Calculated properties

crystal; symmetry; case; functional; remark; result
LaFAt2; R3m, No. 160; S(At) (site 1 of 2), 1 in 14; r2SCAN+D3(BJ); -; ΔE_sub 1.4 eV
RuPt2CuAl2; P-4m2; neutral Ru vacancy, 24-atom cell; HSE12s; -; density of states within about 0.4 eV of the Fermi energy 0.451 states/eV per atom
(11-20)-oriented CoAu2AgIn surface; P3m1, No. 156; 4.3 Å film; r²SCAN; -; "density of states within about 0.2 eV of the Fermi energy 0.391 states/eV per atom; spin polarization near the Fermi level -27.52 %; max. atomic spin moment m_s 1.950 μ_B"
MgHf2Ti3Ni6; Immm; -; MACE-MPA-0 (machine-learned potential); -; "Voigt–Reuss–Hill shear modulus 38.74 GPa; aggregate Young's modulus Y (VRH) 105.2 GPa; largest normal-mode wavenumber at the simulation cell's Brillouin-zone center 286.8 cm⁻¹; MgTi5Ni6–MgHf5Ni6 mixing energy (Immm endmembers as reference) 2.200 meV atom⁻¹; ν_VRH 0.358; aggregate compressional wave velocity V_P 4.607 km s⁻¹"
Ta2TiC3; Pmmm, No. 47; Ti(Ta)⁰ (site 2 of 3), 48-atom cell, from the pure elements; WC; doubtful: it includes the strain energy of another functional's geometry; defect formation energy -0.4 eV
CrWN2; Cm; Ti substituting for W, 1 in 8; HSE; -; "density of states within about 0.4 eV of the Fermi energy 0.179 states/eV per atom; spin polarization near the Fermi level 4.39 %; total spin magnetic moment of the cell 1.637 μ_B; max. atomic spin moment m_s 2.974 μ_B"
AuCu3; P63/mmc, No. 194; V(Cu)⁰, 24-atom cell, Au-rich; r2SCAN-L; doubtful: it includes the strain energy of another functional's geometry; defect formation energy 0.5 eV
Sr2CaCu3O6; C2/m, No. 12; -; GAM; -; calculated energy band gap 0.0 eV
La5AuSn2; Pbam, No. 55; -; r2SCAN+SOC; -; density of states within about 0.4 eV of the Fermi energy 0.879 states/eV per atom
(100)-oriented BeZnS2 surface; Pna21, No. 33; 12.4 Å film; WC; -; CBM depth below vacuum 3.1 eV
WIr8; I4/mmm, No. 139; -; HSE; -; calculated energy band gap 0.0 eV
MoAlSb; -; (100) film, about 9 Å thick, with In for the outermost Al; GGA-PBEsol; -; "average distance from each atom to its closest neighbor 2.734 Å; distance between the outermost atomic planes 7.997 Å; nearest-neighbor distance between a substituted site and the rest of the film 2.926 Å"